Crystal, Symmetry, Functional, Real permittivity ε′ at 633 nm, Imaginary part of the dielectric function at 633 nm
WAl2, P6422, r2SCAN, -0.29, 15